Calculated properties

Compound	Space group	Theory	Magnetization M [μB per atom]
orthorhombic Ti4RuB2	Cmmm, orthorhombic	DFT-r2SCAN	0.00